First-principles data

When the O2 interstitial in amorphous In-Ga oxide with a cation ratio of In:Ga = 2:1 is calculated with r2SCAN (remark: a learned potential made the glass; not checked against measurements, and a related check on crystals missed), the standard deviation over sites beside voids of the effective correlation energy U is 0.49 eV.